Simulation summary

Pt₆ScU [P4/mmm] by r2SCAN => Fermi-level DOS including spin-orbit effects 0.50 per eV per atom
Mg8PdIn2 [Immm] by r2SCAN => formation energy per atom -0.22 eV per atom
C₃H₁₄FInN₂O₆P₂ [P-1] by HSE06 => computed band gap 6.89 eV
In₄Pd₂IrBa [R-3m], 193Ir Mössbauer parameters by r2SCAN => isomer shift at Ir nuclei with respect to a metallic Ir absorber -1.11 mm/s